{"formula": "diamond cubic Si", "sg": "Fd-3m", "case": "Ga on Si's site, charge -1", "xc": "r²SCAN", "Ga displacement from the ideal lattice site [Å]": 0.00}